1. gas-phase reaction GaH2(NEtMe) → GaH2(NHMe) + C2H4: r2SCAN-D4//PBE0-D3(BJ) (remark: not checked against measurements) ΔH‡ (298 K), one step 286.1 kJ mol⁻¹
2. gas-phase reaction Ru(EtCp)2 + H2 → Ru(EtCp)H + EtCpH: ωB97M(2)//PBE0-D3(BJ) (remark: not checked against measurements; the saddle lies below the separated products; oxidative addition wasn't searched) apparent enthalpy barrier of the single step at 298 K, relative to infinitely separated reactants 296.3 kJ mol⁻¹